Calculated properties

PET-OMat-S (machine-learned potential) gives full-Heusler VCo2Si an elastic constant C11 of 218.0 GPa, an elastic constant C12 of 228.5 GPa and an elastic constant C44 of 120.9 GPa.

HSE06+D3 gives ordered Sb2AsTe0.5S1.5 (Cm) (uniaxial strain ε = -1.6% along [010]) a longest distance from Sb to its first shell of neighbours of 2.815 Å and a mean transverse strain of 0.666 %.

GGA-PBEsol predicts that AgPd4Sn (F-43m) (remark: without LO-TO splitting) has a highest zone-center phonon of 318 cm⁻¹.

HSE06 gives CdZn4S2Se3 (R3m) (+2.4% biaxial strain in the (0001) plane) a volume of 23.6 Å³ per atom.

GGA-PBEsol gives Ta2Zn (Fmmm) a volume of 16.5 Å³ per atom.

r²SCAN gives Mg2Cd3ZnSe6 (P2/m) a mean distance from the Se site to its first shell of neighbours of 2.779 Å.

As measured, unstrained TiS2 (P-3m1) has a density of 3.22 g/cm³ (approximate). r²SCAN gives spinel titanium disulfide (biaxially strained by -2% in the (110) plane) a density of 3.243 g/cm³, a mean distance to the nearest neighbour of 2.411 Å, a shortest distance from Ti to its first shell of neighbours of 2.408 Å, a longest distance from Ti to its first shell of neighbours of 2.428 Å and a strain normal to the (110) plane of 1.216 %.

When La2O3 (P-3m1) is measured, the Debye temperature is 433 K. GGA-PBEsol predicts that La2O3 (Pnma) has an elastic Debye temperature of 339.6 K.